Computed values

At the RPBE//rev-vdW-DF2 level, splitting of chemisorbed HCl into chlorine and hydrogen adatoms on Rh(111) pre-covered by chlorine at 4.0 atoms/nm² (in-plane cell area 1.01 nm²) (remark: any barrier to entering the layer is left out; the saddle is mainly another motion than the bond's breaking) shows an Ea,app (from the gas-phase reactant) of 0.34 eV.

At the HSE06 (partly with r2SCAN force constants) + T-matrix and Boltzmann transport level, niobium substituting for magnesium (Nb_Mg) in MgO (charge q = 0, 2S = 3, n_def = 1×10²⁰ cm⁻³) (remark: the same calculation in r2SCAN missed its lab check; leaves out scattering by the defect's spin or reorientation) shows an average phonon-defect relaxation rate 1/τ at 2 THz, force-constant change only of 0.26 ns⁻¹, an average phonon-defect relaxation rate 1/τ at 3 THz, force-constant change only of 1.2 ns⁻¹, an average phonon-defect relaxation rate 1/τ at 4 THz, force-constant change only of 3.6 ns⁻¹, an average phonon-defect relaxation rate 1/τ at 6 THz, force-constant change only of 15 ns⁻¹, an average phonon-defect relaxation rate 1/τ at 8 THz, force-constant change only of 38 ns⁻¹ and an average phonon-defect relaxation rate 1/τ at 12 THz, force-constant change only of 130 ns⁻¹.

At the CCSD(T)//PBE0-D3(BJ) level, the gas-phase reaction AlH2(tBu) → AlH + isobutane (remark: not checked against measurements) shows a HTS − H_reactants at 298 K, single step of 229.7 kJ/mol.

According to one-shot HSE06 on r2SCAN+rVV10 orbitals and geometries, an unsupported 6-cation-layer (100) slab cleaved from ferroelectric o-Hf0.5Zr0.5O2 (Pca21) (polar axis c, Hf and Zr in alternate planes, 1×2 cell, bare, doped with 1 Ti for Hf per 51 Å² cell, dopants in the second cation layer at the face with the lower vacuum level before doping) (remark: not checked against measurements) has a solution energy E_sol referenced to rutile-phase TiO2 and monoclinic HfO2 of -0.009 eV per Ti.

At the a collision-limit estimate on PBE0-D3(BJ) level, the gas-phase reaction Zr(NMe2)3(OCH2CF3) → Zr(NMe2)3 + OCH2CF3 (remark: not checked against measurements) shows an upper bound on log10(k∞/s⁻¹) at 200 °C of -33.3, an upper bound on log10(k∞/s⁻¹) at 300 °C of -24.0 and an upper bound on log10(k∞/s⁻¹) at 400 °C of -17.4.

At the r2SCAN+rVV10 level, charge-compensated Ni-doped tetragonal Hf0.5Zr0.5O2 (P42/nmc) with Ni on 9.38% of cation sites and vacancies on 4.69% of O sites (relaxed lattice parameters and positions (zero stress), one Zr15Hf14Ni3O61 SQS, no configurational averaging) (remark: not checked against measurements; the tetragonal cell is distorted, and is tetragonal only on average) shows a direction-averaged optical permittivity of 4.90.

At the BEEF-vdW on rescaled rev-vdW-DF2 geometries level, one Pt-for-Si substitution 1.5 Å deep in IrSi(011) with Si termination (lattice parameters b < a < c) (remark: the same calculation in rev-vdW-DF2 missed its lab check on pure metals) shows a substitution energy of Pt for Si relative to bulk Pt and bulk Si of 2.50 eV.

At the HSE06 + Boltzmann transport with a constant relaxation time level, LiGe in #141 (r2SCAN-relaxed structure) (remark: the same calculation in r2SCAN missed its lab check on Hall coefficients for a constant mean free path) shows an ordinary Hall effect (OHE) coefficient in a weak a-axis magnetic field at 295 K (negative for electrons) of 8.13 ×10⁻¹⁰ m³/C, a low-field ordinary RH (295 K, H ∥ c) of 2.48 ×10⁻¹⁰ m³/C and a 295 K ordinary Hall coeff. (low field, avg. over directions, − for electrons, + for holes) of 6.25 ×10⁻¹⁰ m³/C.

According to scalar-relativistic r2SCAN, the Ti–Hf pair (neutral atoms, isolated) (in the lowest electronic state located) has a HOMO energy at 0.7 Å of -5.43 eV, a HOMO energy at 0.8 Å of -4.57 eV, a HOMO energy at 0.9 Å of -4.87 eV, a HOMO energy at 1 Å of -4.58 eV, a HOMO energy at 1.1 Å of -3.49 eV and a HOMO energy at 1.2 Å of -3.32 eV.

At the r2SCAN+rVV10 level, lone magnesium adatom on suspended monolayer graphene with a carbon monovacancy (remark: this method missed its lab check) shows a depth of the deepest binding site below the free-atom energy (positive if bound) of 2.04 eV, a transition-state energy relative to the isolated atom, for passage through the sheet of 0.78 eV, an energy relative to bulk Mg at its deepest site of -0.23 eV, an E_f of the penetration transition state (μ_Mg = bulk Mg) of 2.59 eV, a relative energy of the deepest site (zero: adatom on pristine sheet) of -1.90 eV and a relative energy of the pass-through transition state (zero: adatom on pristine sheet) of 0.92 eV.

At the B2GP-PLYP-D3(BJ)//ωB97X-D3(BJ) level, the gas-phase dissociative electron attachment e⁻ + ZrPhCl3 → ZrCl3⁻ + Ph (remark: not checked against measurements; a ground state's spin is unsure; spin-contaminated) shows a thermodynamic energy threshold E_thr at 0 K of 2.30 eV.

According to hybrid DFT (HSE06), H at an interstitial site near the interface between HfO2/SiO2 and strained Si0.75Ge0.25(001) (in-plane lattice parameter of Si) (1.6 Å into the amorphous SiO2 from interface 1, the upper (001) face of Si0.75Ge0.25 against SiO2, bonded to 1 O at charge +1, bonded to 1 Si at charge -1) (remark: one site in one model; one charge is only metastable; a lower state of another sort isn't counted; its depth differs with its charge; this method missed its lab check; includes rebonding) has a ΔQ (+1/0) of 3.6 amu^½ Å.

According to PBE0-D3(BJ), the gas-phase reaction [LaI3]2 → 2 LaI3 (remark: not checked against measurements) has a dissociation enthalpy at 298 K of 196.8 kJ/mol and a reaction entropy ΔSr (298 K, 1 bar) of 189 J/(mol K).

According to transition-state theory on HSE06-D3(BJ)//r2SCAN+rVV10, the reaction O-H* + HfCl4 → O-HfCl3* + HCl at a full inhibitor layer of bis(dimethylamino)dimethylsilane (bound by SiMe2(NMe2)2 + H* → SiC4H12N* + C2H7N; 2.3 per nm²) on hydroxylated monoclinic ZrO2(-111), with 4.5 bridging OH per nm² (1.33 nm² cell, gas at 10 Pa) (remark: not checked against measurements; a higher saddle may lie on the way; from a constrained structure, not a true saddle; other bonds change too; the reference layer relaxed to a lower form; the true top may be higher; with estimated vibrations) has a lg(r_net / s⁻¹) per site, competing pathways excluded, T = 150 °C of -26.5, a lg(r_net / s⁻¹) per site, competing pathways excluded, T = 250 °C of -21.5 and a lg(r_net / s⁻¹) per site, competing pathways excluded, T = 350 °C of -18.1.

According to hybrid DFT (HSE06), anion-doped polar o-HfO2 with 6.25% of the anion sites occupied by N and 3.12% of the O sites vacant as charge compensation (Hf32O58N4 cell at its equilibrium lattice parameters) (remark: not checked against measurements) has an a of 5.207 Å, a lattice parameter b of 5.056 Å and a c of 5.076 Å.

At the a collision-limit estimate on ωB97M-V//PBE0-D3(BJ) level, the gas-phase reaction ZnF2 → ZnF + F (remark: not checked against measurements) shows an upper bound on log10(k∞/s⁻¹) at 200 °C of -37.8, an upper bound on log10(k∞/s⁻¹) at 300 °C of -28.2 and an upper bound on log10(k∞/s⁻¹) at 400 °C of -21.4.

According to RPBE//rev-vdW-DF2, the reaction WO(OH)* → WO* + OH* on W(110) (remark: this method puts whole depositions too far uphill) has a ΔE of reaction with adsorbates at infinite separation of 0.87 eV.

According to DFT (LDA), ZrO2:Ce (Pca2₁, Ce on 18.8% of cation sites) (zero external stress, one special quasi-random Zr26Ce6O64 cell, domain-wall-free switching with interchange of the spacer and polar layers) (remark: not checked against measurements) has a ferroelectric switching barrier of 7.4 meV per formula unit, an energy of the polarization-reversed state with respect to the starting state, for a fixed dopant arrangement of 3.3 meV per formula unit and a Ps along c (ΔP/2) of 43.4 μC/cm².

At the DFT (r2SCAN) level, polar o-HfO2 with 9.38% of the cations replaced by Sr and 4.69% of the O sites left vacant as compensation (relaxed lattice parameters and positions (zero stress), one Hf29Sr3O61 SQS, no configurational averaging) (remark: not checked against measurements; the polar phase is strongly distorted; uncertain, as one strain is very soft) shows a BH of 177 GPa and a G_VRH of 82 GPa.

According to DFT (r2SCAN), wurtzite AlN doped with 8.33% In on the cation sites ((0001) layer biaxially strained by +1%, one quasi-random Al44In4N48 structure, one polar domain) (remark: not checked against measurements) has a piezoelectric constant e33 of 1.57 C/m², a piezoelectric constant e31 of -0.51 C/m², a piezoelectric constant e15 of -0.25 C/m² and a thin-film piezoelectric stress constant e31,f (clamped) of -0.98 C/m².

At the DFT (r2SCAN) level, a defect of charge +2 consisting of holes self-trapped as a peroxide in an amorphous oxide of indium, gallium and zinc in the atomic ratio 2:3:1 (on atoms within a few angstroms of one oxygen site at the valence band top, originally bonded to gallium at 1.86 Å, zinc at 1.88 Å and indium at 2.06 Å) (remark: a learned potential made the glass; not checked against measurements, and a related check on crystals missed; a single hole may be bound too weakly; one site in one model; includes a lasting rearrangement of the glass; a lower form of another sort isn't counted; the holes would rather be in the valence band) shows a transition level ε(2+/+) measured down from the CBM of 1.75 eV and a transition level ε(2+/+) measured from the VBM of -0.21 eV.

According to r2SCAN+rVV10, the reaction O-[C3H9Si]* + MoCl5 → O-MoCl4* + [C3H9Si]Cl at a full inhibitor layer of (dimethylamino)trimethylsilane (bound by SiMe3(NMe2) + H* → SiC3H9* + C2H7N; 2.5 per nm²) on amorphous-like RuO2 layer on Ru(0001) with 3.8 surface OH per nm² (modelling Ru's native oxide) (A = 1.57 nm² per cell) (remark: not checked against measurements; from a constrained structure, not a true saddle; one patch of a glass that a learned potential made; other bonds change too) has an apparent barrier (transition state vs. separated reactants) of 1.34 eV and a transition-state energy relative to the adsorbed state of 2.06 eV.

According to detailed balance with unit sticking on r2SCAN+rVV10//rev-vdW-DF2, NO adsorbed on Ni/Si-terminated NiSi(010) (axes b < a < c) (remark: the same calculation in rev-vdW-DF2 missed its lab check on binding energies) has a common logarithm of the desorption rate coefficient k_des in s⁻¹ at 200 °C of -11.7, a common logarithm of the desorption rate coefficient k_des in s⁻¹ at 300 °C of -6.7 and a common logarithm of the desorption rate coefficient k_des in s⁻¹ at 400 °C of -3.2.

According to DFT (PBEsol), Sc substituting for Al at the Σ3 (112)[1-10] symmetric tilt grain boundary in L12 Al3Sc (one antisite atom per 1.64 nm²) (remark: not checked against measurements; the cut leaves faces that lie above the crystal's plain ones) has a Rice-Wang change in work of separation per antisite atom, with the antisite atom at its most stable site on either fracture surface (negative = embrittling) of -0.06 eV.